(2×1) phase of H-covered Si(001), reaction GeH4(g) + H* → GeH3* + H2(g) (exchange with a surface group; the molecule's Ge atom gives one of its own H atoms to the leaving group, and takes the surface's) at a surface Ge atom next to Ge, 2.36 nm² cell by r2SCAN+rVV10 (remark: not checked against measurements; a lower path may exist) => activation barrier (from the adsorbed state) 2.08 eV, transition-state energy (relative to the separated reactants) 1.90 eV, reverse barrier (from the adsorbed products) 2.34 eV, overall barrier (largest rise from any state to a later one, desorption included) 2.08 eV
N2* → 2 N* on Mo(321) by rev-vdW-DF2 => N-N distance in the transition state (breaking bond) 1.72 Å, magnitude of the transition state's imaginary frequency (rigid slab) 540 cm-1, net Bader charge on the adsorbate in the transition state -1.84 e, zero-point correction to the forward barrier -0.04 eV
baddeleyite-type hafnium(IV) oxide, Cu_i defect, net spin 1 μB at charge 0 and 0 μB at charge -1 by r2SCAN (remark: one charge is never the lowest (negative U); this method missed its lab check) => transition level above valence band (0/-1) 3.88 eV, transition level below conduction band (0/-1) 0.71 eV
low-density a-InGaZnO4 model with ρ = 5.24 g·cm⁻³, O atom (bonded to 2 Ga and 1 Zn at 1.83 to 1.89 Å), defect-free, quenched sample 4 by LAK on r2SCAN geometries (remark: such values missed their lab check; a learned potential made the glass) => quadrupole coupling C_Q of ¹⁷O 4.33 MHz
gas-phase reaction e + Ir(OAc) → Ir⁺ + OAc + 2e by CCSD(T)//ωB97X-D3(BJ) (remark: not checked against measurements; a ground state's spin is unsure) => thermochemical threshold energy at 0 K 11.86 eV
neutral K atom interacting with a neutral Ir atom in vacuum, lowest electronic state found by scalar-relativistic r2SCAN => highest occupied orbital energy (1.3 Å apart) -5.43 eV, highest occupied orbital energy (1.4 Å apart) -5.31 eV, highest occupied orbital energy (1.5 Å apart) -4.77 eV, highest occupied orbital energy (1.6 Å apart) -4.25 eV, highest occupied orbital energy (1.8 Å apart) -3.53 eV, highest occupied orbital energy (2 Å apart) -4.28 eV
Lu-doped wurtzite GaN with Lu on 50% of cation sites, stress-free, one quasi-random Ga24Lu24N48 cell, uniform polarization reversal through the layered hexagonal structure by PBEsol (remark: not checked against measurements) => switching barrier 115.6 meV per formula unit, energy of the reversed state relative to the start, with the dopants left in place 3.6 meV per formula unit, spontaneous polarization (half the charge switched along c) 96.2 μC/cm²
rhombohedral aluminium trifluoride, Cl_i defect by DD-RSH-CAM (remark: a lower state may be missing; the carriers may be the host's own; a charge may not be stable; the host's gap may be too wide; the guest may have taken a host atom's site; this method missed its lab check) => transition level above valence band (+3/+1) 4.24 eV, transition level below conduction band (+3/+1) 11.27 eV